First-principles data

inward S diffusion at Pd(111), 1.7 S atoms/nm², from its most stable site up to 2.15 Å deep to that 2.15 to 4.3 Å deep | r2SCAN+rVV10 on rescaled rev-vdW-DF2 geometries (remark: not checked against measurements; a host atom moved far off its site; the saddle leads to a state with a displaced host atom) | overall activation barrier E_a (not ZPE-corrected): 1.68 eV
Mo substituting for Si at the (114)[1-10] symmetric tilt grain boundary in C11b WSi2, one solute atom per 0.82 nm² | RPBE (remark: not checked against measurements) | impurity segregation energy at the most favourable site with respect to a substitutional lattice site in bulk WSi2 (negative = exothermic): -3.01 eV
interstitial-type H defect near the boundary of non-crystalline ZrO2 on non-crystalline Al2O3, 1.4 Å into the amorphous Al2O3 from interface 2, bonded to 1 O at charge +1, bonded to 1 Zr at charge -1 | r²SCAN (remark: one site in one model; a metastable level in HSE06; the H stays a proton, with its electrons on the stack's own atoms; the same calculation in HSE06 missed its lab check) | (0/-1) charge transition level above the VBM of amorphous ZrO2: 2.52 eV
transition state for F diffusion into Rh(100), 1.7 F atoms/nm², between its most stable site on the surface and that 2.15 to 4.3 Å deep | rev-vdW-DF2 (remark: the saddle leads to a state with a displaced host atom) | frequency ν of the softer of the two F vibrations perpendicular to the diffusion path, host held fixed: 385 cm-1 | frozen-host vibration frequency of the fluorine atom for the harder of its two modes transverse to the path: 392 cm-1
HfZrO4 (HZO) [Pc, No. 7], F_O–Ti_Hf complex, polar orthorhombic phase, Hf and Zr in alternate (001) planes, charge 0, spin 1/2, on the O site with 2 Hf and 1 Zr at a mean 2.11 Å, about C1 symmetry, nucleus: O with 1 Ti at 2.08 Å, 2 Zr at 2.12 to 2.24 Å and 1 Hf at 2.22 Å, 2.08 Å from the atom with the most spin | HSE | ¹⁷O hyperfine coupling (A_xx + A_yy + A_zz)/3: 2.61 MHz | ¹⁷O anisotropic HFCC A_aniso (A∥ = A_iso + 2A_aniso): -1.35 MHz | nuclear quadrupole coupling constant of ¹⁷O: -1.23 MHz | quadrupolar asymmetry parameter η_Q: 0.44 | integrated spin magnetization in the atom's Voronoi volume: 0.004 electrons | net p-electron spin within the atom's projector augmented-wave sphere: -0.004 electrons
Cu (copper) [Fm-3m, No. 225], ordered substitutional alloy with Pt occupying 1/16 of the Cu sites, neutral Cu15Pt cell of symmetry Im-3m, in tension along [110], other stresses relaxed | r²SCAN | lateral strain ε_lat parallel to [001] at 1% axial extension: -0.8 % | lateral strain ε_lat parallel to [001] at 2.5% axial extension: -2.1 % | lateral strain ε_lat parallel to [001] at 5% axial extension: -4.4 % | lateral strain ε_lat parallel to [001] at 6.2% axial extension: -5.6 % | lateral strain ε_lat parallel to [001] at 7.5% axial extension: -6.9 % | lateral strain ε_lat parallel to [001] at 8.8% axial extension: -8.3 %
amorphous multicomponent oxide with In, Ga and Zn cations in a mole ratio of 1:4:1, O atom (bonded to 1 In and 2 Ga at 1.82 to 2.11 Å), defect-free, quenched sample 5 | r2SCAN with semicore states (remark: such values missed their lab check; a learned potential made the glass) | ¹⁷O NMR quadrupolar coupling parameter C_Q: 4.83 MHz
ordinary Si–O bond near the interface between the SiO2 film and Si0.5Ge0.5(001) strained to match Si, 0.6 Å into the Si0.5Ge0.5 from interface 1, total charge 0, reaction: Si-O + H2O → Si-OH + H-O | HSE06 + transition-state theory with a kT/h prefactor (remark: one path at one site in one model; not checked against measurements) | log10 of the zero-point-energy-corrected forward reaction frequency in Hz (s⁻¹) at 125 °C: -5.3 | log10 of the zero-point-energy-corrected forward reaction frequency in Hz (s⁻¹) at 400 °C: 2.4 | base-10 logarithm of the reverse rate constant (s⁻¹) including zero-point energy at 125 °C: 7.3 | base-10 logarithm of the reverse rate constant (s⁻¹) including zero-point energy at 400 °C: 9.8
Si (silicon), Sn_Si–Cu_i complex, net spin 0 μB at charge +1 and 1 μB at charge 0 | HSE (remark: depends on the cell's size; from an extrapolated curve; such barriers missed their lab check, and real ones can be far lower) | classical barrier for electron capture at charge state +1 (configuration-coordinate diagram): 0.20 eV
Si-Ge bond breaking by F⁻(aq) in SiGe modeled as a Si(GeH3)(SiH3)(OH)-GeH3 cluster, 3 further explicit waters, etchant at 1 mol/L, associative path | ωB97M-V/SMD//B3LYP-D4 (remark: this method missed its lab check; no saddle was found, so a constrained structure stands in for it) | ΔE(TS2, Si–Ge cleavage) relative to separated reactants: -33.8 kJ mol⁻¹
amorphous GaZnO_x (Ga/Zn = 1/1), O atom (bonded to 3 Ga; 3.79 Å from the defect) at an O vacancy (charge 0; the missing O was bonded to 1 Ga and 2 Zn; nearest metals Ga at 1.5 Å, Zn at 1.8 Å, Zn at 2.1 Å, Ga at 2.8 Å and Ga at 3.3 Å) | r²SCAN (remark: such values missed their lab check; a learned potential made the glass; the sign means little, as η is near 1) | ¹⁷O NMR quadrupolar coupling parameter C_Q: -3.95 MHz | η_Q: 0.92
F interstitial in 3:1:2 (In:Ga:Zn) amorphous In-Ga-Zn oxide, charge -1, as a fluoride ion, with F bonded to In at 2.27 Å, In at 2.28 Å, In at 2.44 Å | r²SCAN (remark: a learned potential made the glass) | highest harmonic LVM wavenumber of the defect in a rigid host: 309 cm-1 | net atomic charge of that F from Bader analysis: -0.81 e